DFT results

crystal; case; method; remark; result
hydroxylated α-cristobalite SiO2(101) with 4.9 single silanols per nm²; "etch step (*O)2SiF2 + HCl(g) + H2O(g) → (*O)SiClF2 + *OH + H2O(g) (HCl breaking the Si-O back bond, with H2O as the proton's relay; once the site has reacted with 1 HF), 1.63 nm² cell"; RPBE//r²SCAN+rVV10; "r2SCAN+rVV10 missed its lab check on barriers; a better way to the gas may need less; a higher saddle may lie on the way; the saddle covers only a later part of the step; the saddle covers only part of the step"; overall activation energy with desorption included, taken as the largest climb from any state to a later one 1.24 eV
amorphous SiN:H containing 20 at.% hydrogen (modeled as Si44N62H26); one H2 molecule, at one cell's lowest site, centred 2.37 Å from the nearest atom of the undisturbed glass, closest contact H to H 2.38 Å; PBE0-D3(BJ) on r²SCAN+rVV10 geometries; "not checked against measurements; the glass is a bond-switching model"; solution energy (relative to the free gas, negative if bound) -0.19 eV
c-In2O3; H(i)-N(O) associate, charge +1, spin 1/2, about C1 symmetry, nucleus: In with 5 O at 2.09 to 2.20 Å and 1 N at 2.55 Å, 2.55 Å from the atom with the most spin; DD-PBE0 on HSE06 geometries; "this charge is never the stable one; the isotropic part lacks core polarization"; "indium-115 isotropic HFC constant -193 MHz; axial hyperfine parameter b for indium-115 (with A∥ = a + 2b) 11.6 MHz"
Y-doped monoclinic HfO2 (P21/c) with Y on 6.25% of cation sites and charge-compensating vacancies on 1.56% of O sites; stress-free, one quasi-random Hf30Y2O63 cell; r²SCAN+rVV10; -; "average Bader charge of Y 2.23 e; average Bader charge of Hf 2.72 e; average Bader charge of O -1.37 e"
sinoite (Si2N2O); P(i), in the lowest form on its migration path; HSE06 hybrid DFT; not checked against measurements; "relaxation volume for q = -1, EF at the VBM 11.2 Å³; relaxation volume of the defect with charge -1, electron chemical potential at the CBM 2.0 Å³"
gaseous SeI3; name: selenium triiodide; binary-encounter-Bethe (BEB) theory on Hartree-Fock orbitals with an ωB97M-V threshold; not checked against measurements; "kiz (Maxwellian, Te = 2 eV) 1.1e-15 m³/s; kiz (Maxwellian, Te = 3 eV) 7.5e-15 m³/s; kiz (Maxwellian, Te = 5 eV) 4.1e-14 m³/s; kiz (Maxwellian, Te = 10 eV) 1.8e-13 m³/s"
Rh(MeCp)(chd) adsorbed on Rh(211); chd: 1,3-cyclohexadiene; rev-vdW-DF2; this method missed its lab check; "ΔE_ads (negative for stable adsorption) -3.15 eV; ΔEf (vs. Rh(s), CH4(g), H2(g)) 9.93 eV"
gas-phase ion-pair formation e⁻ + Nb(OEt)5 → Nb(OEt)4⁺ + OEt⁻ + e⁻; -; ωB97M-V//ωB97X-D3(BJ); not checked against measurements; Eth (thermochemical, 0 K) 7.06 eV
hydrogen interstitial defect in amorphous In-Ga-Zn oxide of metal composition In:Ga:Zn = 2:1:2; -; DD-PBE0; "a learned potential made the glass; the activation energy is too high, to judge by measurements"; standard deviation among samples of the long-range migration barrier measured from the deepest site, charge +1 0.14 eV
hydroxylated monoclinic HfO2 (-111) facet with 2.3 terminal OH and 2.3 μ-OH groups per nm²; "Br atom (bonded to Hf of the surface; accepting an H bond from O) of reacted HfBr4 (split into Br3Hf (on Hf and O) and Br (on Hf)), coverage 0.76 per nm²"; PBEsol ΔSCF on r²SCAN+rVV10 geometries; "not checked against measurements; other products may be lower"; Br 3d5/2 core-level shift with respect to Hf-bound Br in gaseous HfBr4 -3.04 eV
perovskite CaTiO3 with 2 N for O and 1 O vacancy in 8 formula units; lowest arrangement found, stress-free, space group P1, pseudocubic axes a ≤ b ≤ c, single domain at 0 K and fixed strain; DFT (PBEsol); "the same calculation in r2SCAN+rVV10 missed its lab check; the cell is polar, so this may be a frozen ferroelectric's response; r2SCAN+rVV10 overestimates undoped CaTiO3's permittivity"; "minimum eigenvalue of the total (electronic + ionic) dielectric tensor 103; intermediate principal value of the static permittivity tensor 132; static dielectric constant εs (largest principal component) 183"
β-phase Si3N4 (0001) surface with areal densities of 6.0 NH2/nm² and 6.0 NH/nm²; band of the symmetric N-H stretch of weakly hydrogen-bonded NH2 bonded to Hf and Si (one mode per cell) at the reacting site before the step N-HfCl3* + NH3 → N-HfCl2(NH2)* + HCl (earlier: HfCl4 binds at N-H and loses Cl as HCl), 1.5 nm² cell; r²SCAN+rVV10; "such values missed their lab check in r2SCAN+rVV10; rough for a hydrogen-bonded group"; anharmonic vibrational frequency in the Morse approximation 3295 cm⁻¹